Simulation summary

Calculations on aqueous Si–H oxidation of SiH2F-H with HO2⁻ as the oxidizing agent (3 additional explicit water molecules, 1 M etchant, stepwise oxidation) with PBE0-D3(BJ)/SMD//B3LYP-D4 (remark: this method missed its lab check; in ωB97M-V/SMD it lies below a neighboring minimum, so is no barrier from that side) yield a free energy of the Si–O bond-forming transition state TS1 relative to the isolated reactants at 25 °C of 25.5 kJ mol⁻¹.